Calculated properties

* AlLiO₂ [P-4m2], element: Li: r2SCAN, harmonic square root of the one-axis MSD of lithium atoms at 298 K calculated with the r²SCAN functional 0.094 angstrom
* Li2LuYFe2H12 [I-42d], element: Li: r2SCAN, harmonic square root of the one-axis MSD of lithium atoms at 298 K calculated with the r²SCAN functional 0.142 angstrom